| Crystal | Symmetry | Case | Functional | Remark | Substitution energy [eV] |
|---|---|---|---|---|---|
| ordered Zr$_{0.25}$Ti$_{0.75}$O$_{2}$ | C222 | As$_\text{O}$ center (site 2 of 3), 1 in every 24 substituted | SevenNet-0 (machine-learned potential) | - | 6.6 |
| BiSbSTe$_{2}$ | R3m | Cd$_\text{Sb}$ center, 1 in every 7 substituted | PET-MAD-S 1.6 (machine-learned potential) | doubtful: it includes the strain energy of another functional's geometry | -0.8 |
| Sr$_{2}$AsF | P4/mmm | Te$_\text{As}$ center, biaxially strained by -3% in the ordered crystal's own (001) plane, 1 out of 8 | PBE+D3(BJ) | doubtful: it includes the strain energy of another functional's geometry | 0.2 |
| BiSbSe$_{2}$Br$_{2}$ | P2$_{1}$/m | As$_\text{Se}$ center (next to 3 Sb), 1 in every 8 substituted | LDA | doubtful: it includes the strain energy of another functional's geometry | 1.4 |
| W$_{6}$Re | P$\bar{1}$ | Mo$_\text{Re}$ center, 1 in every 4 substituted | AM05 | doubtful: it includes the strain energy of another functional's geometry | -0.3 |
| wurtzite LiF | - | H$_\text{F}$ center, 1 in every 18 substituted | PW91 | doubtful: it includes the strain energy of another functional's geometry | 5.3 |
| TaNb$_{2}$N$_{3}$ | P$\bar{6}$m2 | W$_\text{Ta}$ center, 1 in every 4 substituted | LDA | doubtful: it includes the strain energy of another functional's geometry | 1.5 |
| Si$_{4}$GeC$_{3}$ | P$\bar{4}$3m | Sb$_\text{C}$ center, 1 in every 12 substituted | rSCAN | doubtful: it includes the strain energy of another functional's geometry | 1.8 |
| ordered W$_{0.5}$Mo$_{0.5}$S$_{2}$ | P$\bar{6}$m2 | As$_\text{S}$ center (next to 3 W), 1 in every 16 substituted | LDA | doubtful: it includes the strain energy of another functional's geometry | 2.3 |
| TaMoN2 | P3 | V substituting for Mo (site 2 of 3), 1 in 9 | PBEsol | - | -1.8 |
| CuZn$_{2}$AlSe$_{4}$ | I$\bar{4}$2m | Cd$_\text{Al}$ center, 1 in every 4 substituted | PBEsol+D3(BJ) | doubtful: it includes the strain energy of another functional's geometry | 1.6 |
| InAl3PAs3 | Cm | Sn substituting for In, 1 in 4 | PET-OMat-S (machine-learned potential) | - | 0.7 |
| CaF2-type CoSi$_{2}$ | - | Cu$_\text{Co}$ center, 1 in every 8 substituted | PBEsol | doubtful: it includes the strain energy of another functional's geometry | 1.5 |
| IrNi$_{3}$GeSi$_{3}$ | Pm | Ga$_\text{Si}$ center (next to 2 Ge, 1 Ir and 5 Ni), 1 in every 12 substituted | PBEsol | - | 0.3 |
| HfB$_{2}$ | P$\bar{3}$m1 | La$_\text{Hf}$ center, 1 in every 18 substituted | PBEsol | doubtful: it includes the strain energy of another functional's geometry | 4.5 |
| Zn4TeSe3 | P-43m | In substituting for Zn, 1 in 16 | MACE-MPA-0+D3(BJ) (machine-learned potential) | - | 0.6 |
| PbGe$_{7}$ | Pmm2 | Sb$_\text{Ge}$ center (site 4 of 5), 1 in every 28 substituted | PET-MAD-S 1.6 (machine-learned potential) | - | 0.3 |
| alpha-PtO$_{2}$ | P$\bar{3}$m1 | Cl$_\text{O}$ center, 1 in every 18 substituted | MACE-MPA-0+D3(BJ) (machine-learned potential) | - | 1.1 |
| TiSSe | - | As substituting for S in a sheet, 1 in 12 | PBE | doubtful: it includes the strain energy of another functional's geometry | 2.1 |
| Hf$_{4}$C$_{3}$N | Pm$\bar{3}$m | B$_\text{C}$ center, 1 in every 12 substituted | LDA | doubtful | 1.0 |
| 2H-WTe$_{2}$ | - | As$_\text{Te}$ center, 1 in every 16 substituted | PET-OMAD-S (machine-learned potential) | doubtful: it includes the strain energy of another functional's geometry | 0.3 |
| beta-NaS | - | Br$_\text{S}$ center, 1 in every 16 substituted | LDA | doubtful: it includes the strain energy of another functional's geometry | -0.6 |
| BiSeI | Pnma | Pb$_\text{Bi}$ center, 1 in every 8 substituted | MACE-MPA-0 (machine-learned potential) | - | -0.1 |
| CdZn2O3 | P3m1 | In substituting for Cd, 1 in 4 | PBE | - | -0.9 |